Calculated properties

Within GGA-PBEsol, SrZnSb [C2/m] (remark: doubtful) is found to have a static εr of 22.7.